First-principles data

Ga4Al3PAs6 in R3m, No. 160, on the lattice of In4Al3PAs6; optB86b-vdW (remark: doubtful: the gap is so narrow that the bands may be crossed or inverted); calculated minimum direct band gap: 0.071 eV